Simulation summary

Task: estimate the r2SCAN meta-GGA result for MnGe (P6/mmm).
Answer: resistivity times mean free path along worst axis 25.2 ×10⁻¹⁶ Ω m² and spin polarisation of current 41 %